DFT results

| crystal | space group | method | formation enthalpy [eV per atom] |
|---|---|---|---|
| Ni2RhIr2 | No. 12 | DFT-r2SCAN | 0.01 |
| Ni12ZnGa3 | No. 123 | DFT-r2SCAN | -0.23 |
| Ba6PdPt | No. 163 | DFT-r2SCAN | -0.45 |
| Ca2HfPt4Ge3 | No. 115 | DFT-r2SCAN | -0.92 |